First-principles data

Y2ZnIn [P4/mmm] | PBEsol | Debye temperature from elastic wave velocities: 277.4 K
LiCu2BiS4 [I-42m] | HSE06 | Debye temperature from elastic wave velocities: 260.4 K
KSnAs [P3m1, #156] | PBEsol | Debye temperature from elastic wave velocities: 204.5 K
NbMoSi4 [C2/m, #12] | HSE06 | Debye temperature from elastic wave velocities: 711.8 K
CaLaGa4 [Imm2, #44] | HSE06 | Debye temperature from elastic wave velocities: 298.4 K
Fr2LiScBr2Cl4 [I4/mmm] | PBEsol | Debye temperature from elastic wave velocities: 166.9 K
ScIn2Al [I-4m2, #119] | HSE06 | Debye temperature from elastic wave velocities: 339.1 K
AgCuIn2S4 [I-42m, #121] | r2SCAN | Debye temperature from elastic wave velocities: 246.4 K
AuGeP [P3m1, #156] | PBEsol | Debye temperature from elastic wave velocities: 259.5 K
Y4As3Sb [Cmmm, #65] | PBEsol | Debye temperature from elastic wave velocities: 326.5 K
HfIrSn [F-43m, #216] | PBEsol | Debye temperature from elastic wave velocities: 232.8 K
MgGeZn2SO3 [Pmm2, #25] | PBEsol | Debye temperature from elastic wave velocities: 266.3 K
Ru3Zn [I4/mmm, #139] | HSE06 | Debye temperature from elastic wave velocities: 421.8 K
Cu3TaSe3Te [R3m] | PBEsol | Debye temperature from elastic wave velocities: 225.9 K
CsRbAlInO4 [P2/m, #10] | PBEsol | Debye temperature from elastic wave velocities: 388.5 K
Zr2Fe2Al [Immm, #71] | HSE06 | Debye temperature from elastic wave velocities: 381.1 K
Gd3TiO [P-4m2, #115] | MACE-MPA-0 (machine-learned potential) | Debye temperature from elastic wave velocities: 250.6 K
Na2Li2SnO4 [C2/m, #12] | PBEsol | Debye temperature from elastic wave velocities: 486.1 K
KAsS2 [P-3m1, #164] | LDA | Debye temperature from elastic wave velocities: 356.9 K
Ba2Pt [R-3m, #166] | PBEsol | Debye temperature from elastic wave velocities: 102.0 K
Zn4CdS5 [I-4m2] | PBEsol | Debye temperature from elastic wave velocities: 319.5 K
Ir2InGa [P4/mmm, #123] | PBEsol | Debye temperature from elastic wave velocities: 304.3 K
Ta4C3O [Pm-3m, #221] | SevenNet-0 (machine-learned potential) | Debye temperature from elastic wave velocities: 409.8 K
Ba3Se2Te [P-3m1, #164] | PBEsol | Debye temperature from elastic wave velocities: 199.2 K
Sr4HfPbO8 [P2/m] | CAM-B3LYP | Debye temperature from elastic wave velocities: 393.3 K
LaYSiSe [R3m, #160] | PBEsol | Debye temperature from elastic wave velocities: 286.6 K
MgPbHg2S4 [I-42m, #121] | HISS | Debye temperature from elastic wave velocities: 123.9 K
WPdSi2 [P4/mmm] | PBEsol | Debye temperature from elastic wave velocities: 270.6 K
Ca8Zn3Ag [P422, #89] | PET-OMat-S (machine-learned potential) | Debye temperature from elastic wave velocities: 211.6 K
AgZrSe2 [P-3m1, #164] | PBEsol | Debye temperature from elastic wave velocities: 236.3 K
Ta2NbWRu2 [Cmmm, #65] | PBEsol | Debye temperature from elastic wave velocities: 355.3 K
Mg3Hg2O5 [C2/m, #12] | PBEsol | Debye temperature from elastic wave velocities: 266.1 K